Computed values

| Compound | System | Method | Remark | Result |
|---|---|---|---|---|
| a-SiO2 (4.1 OH/nm²) | reaction O-H* + Ru(tmm)(CO)3 → O-Ru(CO)3(tmm·H)* (Ru(tmm)(CO)3 = tricarbonyl(trimethylenemethane)ruthenium) at a full inhibitor layer of 2,2,6,6-tetramethyl-3,5-heptanedione (enol) (bound by Hthd + OH* → C11H19O2* + H2O; 1.4 per nm²), in-plane cell area 1.45 nm² | HSE06-D3(BJ)//r2SCAN+rVV10 | not checked against measurements; an unconfirmed saddle; one patch of a glass that a learned potential made; the reference layer relaxed to a lower form; the slab has a lower form | ΔE‡ relative to the separated reactants 1.53 eV; transition-state energy relative to the adsorbed state 2.10 eV; change in transition-state energy due to the inhibitor (inhibited − uninhibited, most favorable site on each) 1.41 eV |
| clean ruthenium (0001) surface | reaction Ru(chd)(CO)3 → Ru(chd)(CO)2* + CO* (Ru(chd)(CO)3 = tricarbonyl(1,3-cyclohexadiene)ruthenium) at a full inhibitor layer of butanethiol (bound by BuSH → C4H9S* + ½ H2; 5.7 per nm²), less one molecule per cell,, in-plane cell area 1.57 nm² | r2SCAN+rVV10 | not checked against measurements; other bonds change too; the inhibitors move aside, over an unknown barrier; the top may be a constrained point on the way into the layer | ΔE‡ relative to the separated reactants 0.85 eV; change in transition-state energy due to the inhibitor (inhibited − uninhibited, most favorable site on each) 4.91 eV |
| a-Si3N4 with an areal density of 4.3 per nm² for NH2 and 4.3 per nm² for NH | reaction [CHO2]* + Hf(NMe2)4 → NMe2* + [CHO2]Hf(NMe2)3 (Hf(NMe2)4 = tetrakis(dimethylamido)hafnium) at a full inhibitor layer of HCOOH (bound by HCOOH + NH2* → CHO2* + NH3; 4.3 per nm²), less one molecule per cell,, in-plane cell area 1.16 nm² | ωB97M-V//r2SCAN+rVV10 | not checked against measurements; an unconfirmed saddle; its edge-sharing tetrahedra may be unusually reactive; one patch of a glass that a learned potential made; the slab has a lower form | ΔE‡ relative to the separated reactants -0.34 eV; transition-state energy relative to the adsorbed state 0.87 eV |
| clean tungsten (110) surface | reaction Hf(OiPr)4 → Hf(OiPr)3* + OiPr* (Hf(OiPr)4 = tetraisopropoxohafnium) at a full inhibitor layer of butanethiol (bound by BuSH → C4H9* + S* + ½ H2; 2.7 per nm²), in-plane cell area 1.48 nm² | rev-vdW-DF2//r2SCAN+rVV10 | not checked against measurements; an unconfirmed saddle; the inhibitors move aside, over an unknown barrier | ΔE‡ relative to the separated reactants 0.37 eV; change in transition-state energy due to the inhibitor (inhibited − uninhibited, most favorable site on each) 3.27 eV |
| a-HfO2 (6.7 OH/nm²) | reaction O-H* + Ru(tmm)(CO)3 → O-Ru(CO)3(tmm·H)* (Ru(tmm)(CO)3 = tricarbonyl(trimethylenemethane)ruthenium) at a full inhibitor layer of acetic acid (bound by AcOH + OH* → C2H3O2* + H2O; 6.7 per nm²), less one molecule per cell,, in-plane cell area 1.19 nm² | rev-vdW-DF2//r2SCAN+rVV10 | not checked against measurements; a surface atom is drawn up, over an unknown barrier; an unconfirmed saddle; one patch of a glass that a learned potential made | ΔE‡ relative to the separated reactants 1.11 eV; transition-state energy relative to the adsorbed state 1.59 eV; change in transition-state energy due to the inhibitor (inhibited − uninhibited, most favorable site on each) 0.58 eV |
| a-Al2O3 (7.2 OH/nm²) | reaction Mo(CO)6 → Mo(CO)5* + CO at a full inhibitor layer of trichloro(propyl)silane (bound by Si(nPr)Cl3 + H* → SiC3H7Cl2* + HCl; 2.7 per nm²), in-plane cell area 1.11 nm² | HSE06-D3(BJ)//r2SCAN+rVV10 | not checked against measurements; a higher saddle may lie on the way; one patch of a glass that a learned potential made; the slab has a lower form | ΔE‡ relative to the separated reactants 2.90 eV; transition-state energy relative to the adsorbed state 3.68 eV |